{"compound": "Sc-Ta-Ru compound ScTa4Ru5", "space_group": "P4/mmm, no. 123", "method": "DFT (r2SCAN)", "color coordinate L*": 76, "colour parameter a*": -1, "color parameter b*": -4, "C*": 5}
{"compound": "Y-Cu-Zn compound Y4CuZn3", "space_group": "P4/mmm, no. 123", "method": "DFT (r2SCAN)", "color coordinate L*": 74, "colour parameter a*": 1, "color parameter b*": 2, "C*": 2}
{"compound": "Sc-Zr-Ag compound ScZrAg6", "space_group": "C2/m, no. 12", "method": "DFT (r2SCAN)", "color coordinate L*": 73, "colour parameter a*": 6, "color parameter b*": 2, "C*": 6}
{"compound": "V3Al", "space_group": "Pm-3n", "method": "DFT (r2SCAN)", "color coordinate L*": 80, "colour parameter a*": -2, "color parameter b*": 2, "C*": 3}
{"compound": "Sr-Pd-Zn compound Sr2PdZn3", "space_group": "Pmm2, no. 25", "method": "DFT (r2SCAN)", "color coordinate L*": 84, "colour parameter a*": -3, "color parameter b*": 1, "C*": 3}
{"compound": "ytterbium gallium selenide (YbGa2Se4)", "space_group": "Cccm, no. 66", "method": "r2SCAN+rVV10", "color coordinate L*": 56, "colour parameter a*": 0.00, "color parameter b*": -4, "C*": 4}
{"compound": "PrB6", "space_group": "Pm-3m", "method": "DFT (r2SCAN)", "color coordinate L*": 41, "colour parameter a*": 15, "color parameter b*": -27, "C*": 31}
{"compound": "Ca-Rh-Pd compound Ca2RhPd", "space_group": "P4/mmm, no. 123", "method": "DFT (r2SCAN)", "color coordinate L*": 83, "colour parameter a*": 2, "color parameter b*": 8, "C*": 8}
{"compound": "iridium zinc silicide (Ir6Zn5Si)", "space_group": "Immm, no. 71", "method": "DFT (r2SCAN)", "color coordinate L*": 71, "colour parameter a*": -1, "color parameter b*": -3, "C*": 4}
{"compound": "Rh-Ir-Pd compound Rh9Ir2Pd", "space_group": "P4/mmm, no. 123", "method": "DFT (r2SCAN)", "color coordinate L*": 92, "colour parameter a*": 0.00, "color parameter b*": 3, "C*": 3}
{"compound": "NiRu3Ga4", "space_group": "Pmmm", "method": "DFT (r2SCAN)", "color coordinate L*": 74, "colour parameter a*": -2, "color parameter b*": 2, "C*": 3}
{"compound": "La2CF", "space_group": "R3m, no. 160", "method": "DFT (r2SCAN)", "color coordinate L*": 61, "colour parameter a*": 6, "color parameter b*": -10, "C*": 12}